Simulation summary

With DFT (r2SCAN), we obtain for Cs2ZnH4 in I4/mmm a crystallographic density D<sub>x</sub> of 4.322 g/cm³, a ⟨d<sub>NN</sub>⟩ of 2.171 Å, a unit-cell edge length a of 4.231 Å, a cell length c of 14.39 Å and an average nearest-neighbor distance at the 6-coordinate Zn site of 1.976 Å.

Calculations on tetragonal MgScCuPt in P4mm, #99 with DFT (r2SCAN) yield a ρ<sub>ab</sub> (phonon-limited, 300 K) of 14.92 μΩ·cm, a c-axis resistivity due to electron-phonon scattering at 300 K of 14.06 μΩ·cm, a λ<sub>ep</sub> of 0.425 and an electron mean free path (EMFP) at 300 K of 7.001 nm.

Calculations on monoclinic CdZn<sub>5</sub>S<sub>4</sub>Te<sub>2</sub> in Cm, #8 with DD-r2SCANH yield a calculated VBM–CBM gap of 2.20 eV.

Calculations on tetragonal LiAgGa<sub>2</sub>Te<sub>4</sub> in I-42m, #121 with BEEF-vdW (remark: without LO-TO splitting) yield an ω<sub>max</sub>(Γ) of 358 cm-1.

Calculations on orthorhombic Mn<sub>3</sub>Zn<sub>2</sub>Al in Cmmm, #65 with PET-OMat-S (machine-learned potential) yield a bulk modulus of 100 GPa.

Calculations on orthorhombic Nb<sub>2</sub>WMo<sub>9</sub> in Immm, #71 with hybrid DFT (HSE06) yield a density of electronic states g(E) within roughly 0.4 eV on either side of the Fermi level of 0.427 states/eV per atom and a maximum zone-centre phonon frequency ω<sub>max</sub> of the modelled cell of 284.1 cm-1.

Calculations on tetragonal AuCuAl<sub>2</sub>Se<sub>4</sub> in I-4, #82 with DFT (r2SCAN) yield a lowest zone-centre optic mode frequency (negative when imaginary) of 16.92 cm-1.

With DFT (LDA), we obtain for cubic NbRhPb in F-43m, #216 (remark: doubtful) a static dielectric constant of 35.3.